Calculated properties

Q: What does HSE06 (partly with r2SCAN force constants) + T-matrix and Boltzmann transport give for a Fe_Al center in zinc-blende aluminum arsenide (space group F-43m) (1 × 10^20 defects per cm^3, each with charge -1 and 4 unpaired electrons, no phonon scattering by free carriers) (remark: the same calculation in r2SCAN missed its lab check on dopants that give free carriers; the defect's scattering is probably a little low; leaves out scattering by the defect's spin or reorientation)?
A: The lattice thermal conductivity at 300 K with defect scattering from force-constant changes only is 56.3 W m⁻¹ K⁻¹.

Q: What does DFT (r2SCAN) give for an O atom (bonded to 2 In and 1 Zn; 3.04 Å from the defect) (the lower in coupling of 2 such) at an O vacancy holding one H (charge +1; as H on metal; the missing O was bonded to 3 In and 1 Zn; nearest metals In at 1.8 Å, In at 2.5 Å, In at 2.8 Å, In at 2.9 Å and Zn at 3.0 Å) in low-density a-InGaZnO4 (ρ = 5.53 g/cm³) (remark: such values missed their lab check; a learned potential made the glass)?
A: The ¹⁷O quadrupole coupling C_Q (eQV_zz/h) is 5.30 MHz and the asymmetry parameter η of the electric field gradient tensor is 0.24.

Q: What does harmonic transition-state theory on optB88-vdW//rev-vdW-DF2 give for CCHCHO* → CCHCO* + H* on Ru(0001) (remark: the same calculation in rev-vdW-DF2 missed its lab check on barriers)?
A: The log10 kf(200 °C) in s⁻¹ is 9.0, the log10 kf(300 °C) in s⁻¹ is 9.6, the log10 kf(400 °C) in s⁻¹ is 10.1 and the log₁₀(k_−1/s⁻¹), reverse step, per site with θ = 1 for each reacting adsorbate, T = 300 °C is 8.3.

Q: What does ωB97M-V//ωB97X-D3(BJ) give for gaseous Hf(O)H2 (name: dihydridooxohafnium)?
A: The contribution of hydrogen 1s atomic orbitals to the molecular orbital that loses an electron on vertical ionization is 67 %, the contribution of hafnium 5d atomic orbitals to the molecular orbital that loses an electron on vertical ionization is 15 %, the contribution of oxygen 2p atomic orbitals to the molecular orbital that loses an electron on vertical ionization is 13 %, the portion of the vertically ionised orbital falling outside the shells occupied in the free atoms is 4 % and the root-mean-square orbital radius r_rms of the electron removed by vertical ionization is 1.8 Å.

Q: What does RPBE//rev-vdW-DF2 give for CH3CH2CH2C/Co(0001) (remark: the same calculation in rev-vdW-DF2 missed its lab check)?
A: The formation energy referenced to gas-phase CH4 and H2 is 3.80 eV.

Task: estimate the HSEsol result for an Al_Si center in low quartz (silicon dioxide) (charge-state-specific ground-state geometry) (remark: not checked against measurements).
Answer: lowest of the three principal elastic dipole components, charge -1, Fermi level pinned to the VBM (positive = lattice dilation) 0.7 eV, intermediate principal component of the defect elastic dipole in charge state -1, Fermi energy at the valence-band maximum, positive for a defect that expands the host 1.3 eV and largest elastic dipole eigenvalue at charge -1, Fermi energy at the valence-band maximum (positive if the lattice expands) 4.0 eV

Q: What does PBEsol on rescaled r2SCAN geometries give for the Si_Cu-N_i pair in copper (Cu) (space group Fm-3m) (separated by 4.04 Å, 1 host atom adjacent to both, 6 Cu around N, 108-site supercell) (remark: not checked against measurements; may not be converged with the k-mesh)?
A: The E_bind (> 0 attractive, < 0 repulsive) is 0.003 eV.

Task: estimate the scalar-relativistic LDA result for a free pair of neutral lithium and rhenium atoms (lowest state found, E(AB) − E(A) − E(B)) (remark: not checked against measurements; lacks spin-orbit coupling, which matters here).
Answer: pair potential V(r) at r = 1.3 Å 6.675 eV, pair potential V(r) at r = 1.4 Å 4.567 eV, pair potential V(r) at r = 1.5 Å 3.275 eV, pair potential V(r) at r = 1.6 Å 2.087 eV, pair potential V(r) at r = 1.8 Å 0.295 eV and pair potential V(r) at r = 2 Å -0.673 eV

Q: What does rev-vdW-DF2 give for gaseous CuC7H12N3 in the saturated vapor over solid Cu2(C7H12N3)2 (C7H12N3 has SMILES C1CN=C2[N-]CCCN2C1) (molecular crystal, space group P21/c, 2 formula units per primitive cell) (remark: this method missed its lab check on differences between like compounds; melting and decomposition are ignored; this method overstates metal-organics' vapor pressures, on average over tenfold; a very soft mode may overstate the entropy and pressure; this functional's sublimation energies depend on the pseudopotentials)?
A: The vapour-phase mole fraction at the temperature where the vapour pressure reaches 1 Torr is 6.6e-14.

Task: estimate the RPBE result for a 6-atom Mo cluster on TiN(111), with a full layer of O in the places of the next N (lowest form found, unreacted with the surface) (remark: the same calculation in r2SCAN+rVV10 missed its lab check; an idealized termination).
Answer: Eb/n relative to isolated adatoms (positive = attractive) 0.95 eV, energy required to detach a single atom from the cluster onto the bare surface as an isolated adatom 1.47 eV, energy per atom above the bulk-metal reference 2.19 eV, per-atom atomization energy of the supported cluster, to free atoms and the bare surface 3.46 eV, dissociation energy into adsorbed 4-atom and 2-atom clusters 2.71 eV and dissociation energy into adsorbed 3-atom and 3-atom clusters 2.61 eV

Q: What does hybrid DFT (HSE06) give for the V_Hf-V_O associate in m-hafnia (charge -3, spin 1/2, on the O site with 3 Hf at a mean 2.08 Å, about C1 symmetry, nucleus: Hf with 6 O at 2.03 to 2.23 Å, with the most spin) (remark: hardly checked against measurements for such a metal; the orbital term is left out, and may be large; the isotropic part lacks core polarization)?
A: The isotropic component of the ¹⁷⁷Hf hyperfine tensor is 257 MHz and the dipolar ¹⁷⁷Hf hyperfine coupling constant T (A∥ = a_iso + 2T) is 15.0 MHz.

Task: estimate the DFT-PBEsol result for CsHg (space group P-1) (structure optimized with r2SCAN, axes chosen so that c > b > a).
Answer: ρ0λ from the directionally averaged conductivity in the constant-mean-free-path approximation 46.3 ×10⁻¹⁶ Ω m²

Task: estimate the one-shot HSE06 on r2SCAN+rVV10 orbitals and geometries result for a free-standing α-Al2O3(01-12) slab (corundum, R-3c) with 8 cation layers (indices referred to a 4.8 × 4.8 × 13.0 Å cell, in-plane lattice parameters optimized, as-cut areas used, clean surfaces) (remark: this method missed its lab check; the k-mesh can miss a band edge).
Answer: average bulk-referenced IP of the two surfaces 8.09 eV

Task: estimate the r2SCAN+rVV10 result for a Mo_In center in cubic indium(III) phosphide (space group F-43m) (remark: this charge state isn't settled).
Answer: shortest Mo–P bond length, q = 0 2.37 Å and Mo displacement from the ideal lattice site, charge state 0 0.03 Å

Q: What does r2SCAN+rVV10 give for CF2 adsorbed on Si(100)-(2×1) with one NH2 and one H per dimer, all NH2 on the same side of the row (associative (non-dissociative) adsorption at 0.85 nm⁻²) (remark: at best metastable, as a reacted form is lower in r2SCAN+rVV10)?
A: The vacuum level shift upon adsorption is 0.06 eV.

Q: What does harmonic transition-state theory on optB88-vdW//rev-vdW-DF2 give for the bond scission of adsorbed AlH(CH3)Cl that gives AlHCl* and CH3* on the Al-terminated (110) surface of Al3Ta (remark: the same calculation in rev-vdW-DF2 missed its lab check on barriers)?
A: The log10 kf(200 °C) in s⁻¹ is 4.6, the log10 kf(300 °C) in s⁻¹ is 6.0, the log10 kf(400 °C) in s⁻¹ is 7.0, the log₁₀(k_−1/s⁻¹), reverse step, per site with θ = 1 for each reacting adsorbate, T = 300 °C is 11.2 and the log10 γ at 300 °C, γ = reaction probability per gas-surface collision is 0.0.

Q: What does rev-vdW-DF2 give for Mo(C6H6)2* dissociation into Mo(C6H6)* and C6H6* on Mo(110) (remark: this method missed its lab check; the path may rise further; only an estimate, as no saddle converged)?
A: The activation energy from the adsorbed reactant is 0.06 eV and the apparent activation energy relative to the gas-phase reactant is -1.97 eV.

Task: estimate the PBEsol + Boltzmann transport with a constant relaxation time result for CaPd5 (space group P6/mmm) (r2SCAN structure) (remark: the same calculation in r2SCAN missed its lab check on Hall coefficients for a constant mean free path; the mean Hall coefficient's sign depends on the scattering that is assumed).
Answer: ordinary Hall coefficient for B ∥ a and ωcτ ≪ 1 at 295 K (RH < 0 for electrons) -0.686 ×10⁻¹⁰ m³/C, ordinary Hall coefficient R0 in the low-field limit (T = 295 K, H ∥ c, negative for electrons) 0.098 ×10⁻¹⁰ m³/C and directional mean of the ordinary Hall coefficient for ωcτ ≪ 1 at 295 K (RH < 0 for electrons) -0.425 ×10⁻¹⁰ m³/C

Task: estimate the B2GP-PLYP-D3(BJ)//ωB97X-D3(BJ) result for the gas-phase dissociative electron attachment e⁻ + V(OH)2 → V(OH)⁻ + OH (remark: not checked against measurements).
Answer: 0 K thermochemical limit for the reaction 4.56 eV

Q: What does ωB97X-D3(BJ) give for gaseous Cu(NMe2)2⁺ (singlet, cation of: bis(dimethylamido)copper) (remark: a ground state's spin is unsure)?
A: The copper–nitrogen distance (centre to ligand) is 1.863 Å and the angle subtended at Cu by two N atoms is 180 deg.

Q: What does DFT (r2SCAN) give for an O atom (bonded to 3 Hf at 2.00 to 2.13 Å; 2.8 Å from the defect's centre; 4.2 Å into the monoclinic HfO2(010) from the electrode's outer plane) at F on O's site (2.0 Å into the monoclinic HfO2(010) from the electrode's outer plane) in a stack of m-HfO2(010) with TiN(001) top and bottom electrodes and 3.7 additional O atoms per nm² (remark: one small model of the interface)?
A: The ground-state net Bader charge on the oxygen atom is -1.32 e and the electron gain Δn at the core-hole site (bands within ~1 eV of EF) is 0.00.

Task: estimate the DFT (r2SCAN) result for the non-symmetric (7 -5 10)/(3 -1 22) boundary between C11b MoSi2 crystallites misoriented by 64°.
Answer: excess volume per area, ΔV/A 0.40 Å, minimum Si-Si distance 2.26 Å, d_min(Si-Mo) 2.36 Å and minimum Mo-Mo distance 3.01 Å

Q: What does DFT (r2SCAN) give for diffusion of interstitial He in scandium trialuminide (Al3Sc) (space group Pm-3m) (at the top of the highest barrier on the 3D diffusion pathway, 1 Sc and 2 Al neighboring He)?
A: The QTAIM atomic charge q(He) is -0.21 e and the V_Bader(He) is 4.6 Å³.

Q: What does LAK + Boltzmann transport with a constant mean free path give for CaRu2P2 (space group I4/mmm) (r2SCAN-relaxed structure) (remark: the same calculation in r2SCAN missed its lab check)?
A: The ordinary Hall coefficient for B ∥ a and ωcτ ≪ 1 at 295 K (RH < 0 for electrons) is 2.36 ×10⁻¹⁰ m³/C, the ordinary Hall coefficient R0 in the low-field limit (T = 295 K, H ∥ c, negative for electrons) is -3.57 ×10⁻¹⁰ m³/C and the directional mean of the ordinary Hall coefficient for ωcτ ≪ 1 at 295 K (RH < 0 for electrons) is 0.386 ×10⁻¹⁰ m³/C.

Q: What does r2SCAN+rVV10 with HSE06 band edges give for Br on Se's site in 2H-MoSe2 (space group P63/mmc) (remark: such peaks were too low in GaN; this method missed its lab check on levels)?
A: The vertical emission energy for radiative hole capture by the 0 state is 0.95 eV.

Task: estimate the r2SCAN with semicore states result for a Ga atom (bonded to 4 O at 1.83 to 1.89 Å) in a-InGaZnO (In:Ga:Zn = 3:1:2) (defect-free quenched configuration #1) (remark: such values missed their lab check; a learned potential made the glass).
Answer: ⁷¹Ga quadrupolar coupling constant C_Q -17.0 MHz

Q: What does DFT (r2SCAN) give for a Ga atom (with a share of the trapped electrons; neighbours O at 1.88, 1.92 and 2.06 Å; nearest metal Ga at 2.61 Å; 1.63 Å from the defect) at an O vacancy (charge 0; the missing O was bonded to 3 Ga; nearest metals Ga at 1.6 Å, Ga at 1.8 Å, Ga at 2.4 Å, Zn at 2.7 Å and Ga at 3.5 Å) in a-InGaZnO (In:Ga:Zn = 1:2:1) (remark: not checked against measurements; a learned potential made the glass; with the core hole its sign may differ)?
A: The initial-state ΔBE(Ga 1s) vs. the Ga mean in the defect-free film is 0.43 eV and the ΔEB(Ga 1s, initial state) with respect to the same site in the defect-free cell is 0.37 eV.

Task: estimate the DFT-PBEsol result for the surface step with line direction [1-10] on the (110) plane of nickel monoaluminide (NiAl) (space group Pm-3m) (one-layer step without reconstruction, taken from a (4 4 -1) vicinal with 11.4 Å terraces, most stable PBEsol edge at the centre of the chemical potential window, lowest coordination at Al (CN 7), 0.5 more Al per period along the step than bulk and terraces account for, reported for the Ni atom of CN 9, counting neighbours out to 2.98 Å).
Answer: z − z_bulk (z along the outward normal of the vicinal surface) -0.17 Å, average change from bulk in the lengths of bonds to neighboring atoms -1.9 % and εd − EF (occupied states only) -2.01 eV

Q: What does r2SCAN+rVV10//rev-vdW-DF2 give for the reaction SiC* → C* + Si* on Co/Si-terminated CoSi(100) (remark: not checked against measurements; the surface itself rearranges; the slab's lower magnetic state isn't used)?
A: The surface reaction energy ΔE, each adsorbate in its own cell is 0.74 eV.

Task: estimate the DFT-PBEsol result for a single Co adatom on bare GaN(10-10) (remark: the same calculation in r2SCAN+rVV10 missed its lab check on barriers; assumes that the spin changes freely along the path; functionals disagree on its spin).
Answer: adatom migration barrier for hopping in the most favorable direction 0.484 eV and activation energy for surface diffusion by hopping, second-lowest-barrier direction 1.611 eV

Q: What does ωB97M-V/SMD//B3LYP-D4 give for the aqueous cleavage of the Sc-O bond of Sc(OH)2(H2O)-OSc(OH)2(H2O) (a cluster model of Sc2O3) by H2O2 (keeping its O-O bond) (3 further explicit waters, etchant at 1 mol/L, a path on which the metal first binds the new group) (remark: this method missed its lab check; includes the metal's uptake of water; the metal may hold too few waters; forms with a further bridge, which can be much lower, were left out)?
A: The Gibbs free energy of the product complex relative to the separated reactants at 25 °C is -47.7 kJ mol⁻¹.

Q: What does LAK ΔSCF on r2SCAN geometries give for an O atom (neighbours Ga at 1.90 Å (which has 4 O), Ga at 1.95 Å (5 O), Ga at 2.01 Å (5 O), Zn at 2.03 Å (5 O)) in amorphous Ga-Zn-O with Ga:Zn = 5:1 (defect-free quenched configuration #1) (remark: not checked against measurements; a learned potential made the glass)?
A: The core-electron binding energy shift ΔCEBE of O 1s from the O mean in the defect-free film is 0.34 eV.